r2SCAN with HSE06 band edges predicts that the Mg vacancy (Vac(Mg)) in CuMgVO4 (space group Cmcm) (in the growth that favours it most) (remark: further charges may be stable) has a formation energy with the Fermi level at midgap of 0.66 eV.